First-principles data

Crystal & Space group & Case & Method & Volume [Å³/atom] \\
\hline
ordered Si₀.₅Ge₀.₂₅Sn₀.₂₅ & Fmm2 & at 3 GPa & PET-OMat-S (machine-learned potential) & 24.9 \\